Calculated properties

monoclinic Al2SeS (P2_1/m, No. 11)
functional: HSE06+D3(BJ)
remark: doubtful
electron effective mass: 0.44 m_e